Computed values

Formula, Symmetry, System, Theory, Result
HfZrTaN3, #164, -, GGA-PBE, DOS near EF (about ±0.4 eV) 0.372 states/eV per atom
CoCu3, #166, "under biaxial strain of -4.5% in the (11-20) plane, other dimensions fixed", WC, DOS near EF (about ±0.2 eV) 0.654 states/eV per atom; average Fermi velocity 4.189 10⁵ m/s; spin polarization ratio near the Fermi energy -43.02 %; maximum spin magnetic moment on a single atom 1.297 μ_B